{"formula": "gas-phase reaction HfCl4 + Si(OH)3(Si(OH)3) → Hf(Si(OH)3)Cl3 + SiCl(OH)3", "case": "second reactant: a molecular model of an oxygen vacancy, which is an Si-Si bond; surface modeled: silica", "xc": "ωB97X-D3(BJ)", "remark": "the new group bends back onto the metal, which a surface may not allow", "new Hf–Si bond length in the first product [angstrom]": 2.63, "Mayer bond order of the new Hf-Si bond in the first product": 0.88, "Hirshfeld atomic charge of hafnium in product 1 [e]": 0.56}